Computed values

| crystal | space group | method | calculated energy band gap [eV] |
|---|---|---|---|
| LiAg | Fd-3m | HSE12 | 0.00 |